Q: What does LAK on r2SCAN geometries give for an O atom (bonded to 1 In and 2 Ga at 1.84 to 2.19 Å) in amorphous In-Ga-Zn oxide (In:Ga:Zn = 3:2:1) (defect-free, quenched sample 6) (remark: such values missed their lab check; a learned potential made the glass)?
A: The quadrupole coupling C_Q of ¹⁷O is 4.89 MHz.

Task: estimate the r2SCAN with semicore states result for an O atom (bonded to 4 In at 2.14 to 2.20 Å) in amorphous-phase In₂O₃ (defect-free, melt-quenched sample 7) (remark: such values missed their lab check; a learned potential made the glass).
Answer: quadrupole coupling C_Q of ¹⁷O 2.55 MHz

Q: What does r²SCAN give for an O atom (bonded to 4 Zn; 2.99 Å from the defect) at interstitial H (charge +1; as a hydroxyl; nearest metals Zn at 2.3 Å, Zn at 2.5 Å, Zn at 2.5 Å, Zn at 2.5 Å and In at 2.6 Å) in amorphous indium zinc oxide with an atomic In:Zn ratio of 1:3 (remark: such values missed their lab check; a learned potential made the glass)?
A: The quadrupole coupling C_Q of ¹⁷O is -1.88 MHz and the field-gradient asymmetry η is 0.29.

Q: What does LAK on r2SCAN geometries give for an O atom (bonded to 3 Ga; 2.74 Å from the defect) at interstitial H (charge -1; as a hydroxyl; nearest metals Ga at 2.4 Å, Ga at 2.5 Å, Ga at 2.8 Å, Ga at 3.0 Å and Ga at 3.0 Å) in amorphous-phase Ga₂O₃ (remark: such values missed their lab check; a learned potential made the glass; metals trap two of the electrons; includes a lasting rearrangement of the glass)?
A: The quadrupole coupling C_Q of ¹⁷O is 6.62 MHz.

Task: estimate the LAK on r2SCAN geometries result for an O atom (bonded to 3 In and 1 Zn; 2.92 Å from the defect) at an O vacancy with one H 2.8 Å away (charge -1; as H on metal; the missing O was bonded to 2 In and 1 Zn; the metals nearest to the vacant site are In at 1.8 Å, Zn at 1.9 Å, In at 2.5 Å, Zn at 2.7 Å and In at 3.6 Å) in amorphous indium zinc oxide with an atomic In:Zn ratio of 5:1 (remark: such values missed their lab check; a learned potential made the glass; it may ionize in a larger cell; metals trap two of the electrons, and in HSE06 such forms are almost never as stable as charge +1).
Answer: quadrupole coupling C_Q of ¹⁷O -2.47 MHz

Q: What does r²SCAN give for an O atom (bonded to 3 In; 3.13 Å from the defect) at an O vacancy (charge +2; the missing O was bonded to 2 In and 1 Ga; nearest metals In at 2.3 Å, Ga at 2.6 Å, In at 2.8 Å, Zn at 3.0 Å and In at 3.8 Å) in a-In–Ga–Zn–O with cation ratio In:Ga:Zn = 4:1:1 (remark: such values missed their lab check; a learned potential made the glass)?
A: The quadrupole coupling C_Q of ¹⁷O is 4.09 MHz and the field-gradient asymmetry η is 0.41.

Task: estimate the HSE06 on r2SCAN geometries result for an O atom (neighbours Zn at 1.92 Å (which has 4 O), Zn at 2.00 Å (4 O), In at 2.09 Å (5 O), Zn at 2.50 Å (4 O); 3.13 Å from the defect) at interstitial H (charge -1; as H on metal; nearest metals Zn at 1.6 Å, Ga at 2.9 Å, In at 3.0 Å, Zn at 3.0 Å and In at 3.5 Å) in amorphous In-Ga-Zn oxide (In:Ga:Zn = 2:1:2) (remark: such values missed their lab check; a learned potential made the glass; usually not the lowest form at this charge; the sign means little, as η is near 1).
Answer: quadrupole coupling C_Q of ¹⁷O -3.65 MHz and field-gradient asymmetry η 0.87

Q: What does r²SCAN give for an O atom (bonded to 2 In and 2 Ga; 2.35 Å from the defect) at an O vacancy (charge 0; the missing O was bonded to 3 In and 1 Ga; nearest metals Ga at 1.5 Å, In at 2.0 Å, In at 2.4 Å, In at 2.5 Å and Ga at 3.5 Å) in amorphous indium gallium oxide with an atomic In:Ga ratio of 1:1 (remark: such values missed their lab check; a learned potential made the glass)?
A: The quadrupole coupling C_Q of ¹⁷O is 3.49 MHz and the field-gradient asymmetry η is 0.26.

Q: What does HSE06 on r2SCAN geometries give for an O atom (bonded to 2 In and 2 Zn; 3.05 Å from the defect) at interstitial H (charge +1; as a hydroxyl; nearest metals Zn at 2.3 Å, Zn at 2.4 Å, Zn at 2.6 Å, Zn at 2.6 Å and Zn at 2.6 Å) in amorphous indium zinc oxide with an atomic In:Zn ratio of 1:2 (remark: such values missed their lab check; a learned potential made the glass)?
A: The quadrupole coupling C_Q of ¹⁷O is 5.81 MHz.

Q: What does r2SCAN with semicore states give for an O atom (bonded to 3 In and 1 Zn at 2.09 to 2.19 Å) in amorphous indium zinc oxide with an atomic In:Zn ratio of 1:1 (defect-free, melt-quenched sample 6) (remark: such values missed their lab check; a learned potential made the glass)?
A: The quadrupole coupling C_Q of ¹⁷O is 1.30 MHz.

Task: estimate the r²SCAN result for an O atom (neighbours Ga at 1.85 Å (which has 4 O), Zn at 1.94 Å (4 O), In at 2.13 Å (3 O); 2.68 Å from the defect) at an O vacancy holding one H (charge -1; as H on metal; the missing O was bonded to 1 In and 2 Zn; nearest metals Zn at 1.6 Å, Zn at 1.8 Å, In at 1.8 Å, Zn at 2.8 Å and In at 2.9 Å) in a-In–Ga–Zn–O with cation ratio In:Ga:Zn = 1:1:4 (remark: such values missed their lab check; a learned potential made the glass; metals trap two of the electrons, and in HSE06 such forms are almost never as stable as charge +1).
Answer: quadrupole coupling C_Q of ¹⁷O 4.69 MHz and field-gradient asymmetry η 0.84

Task: estimate the r²SCAN result for an O atom (bonded to 3 In and 1 Zn; 3.23 Å from the defect) at an O vacancy (charge +2; the missing O was bonded to 2 In and 1 Ga; nearest metals Ga at 2.1 Å, In at 2.3 Å, In at 3.2 Å, In at 3.2 Å and Zn at 4.0 Å) in low-density a-InGaZnO₄ (ρ = 4.75 g/cm³) (remark: such values missed their lab check; a learned potential made the glass; includes a lasting rearrangement of the glass).
Answer: quadrupole coupling C_Q of ¹⁷O 2.78 MHz and field-gradient asymmetry η 0.47